First-principles data

Q: What does WC give for a neutral W interstitial (W_i) in W2C [No. 60] (24-atom supercell, W-rich conditions) (remark: doubtful: it includes the strain energy of another functional's geometry)?
A: The ΔE_f is 8.08 eV.

Task: estimate the GGA-PBE result for a neutral S-on-Pb antisite (SPb) in galena (PbS) (32-atom supercell, S-rich conditions).
Answer: ΔE_f 1.82 eV

Task: estimate the MACE-MPA-0 (machine-learned potential) result for a neutral As-on-Al antisite (AsAl) in In2AlAs3 [No. 119] (30-atom supercell, elemental reference states).
Answer: ΔE_f 1.82 eV

Task: estimate the AM05 result for a neutral Se vacancy (VSe) (site 2 of 2) in KNaLi2Se2 [No. 99] (24-atom supercell, elemental reference states) (remark: doubtful: it includes the strain energy of another functional's geometry).
Answer: ΔE_f 4.08 eV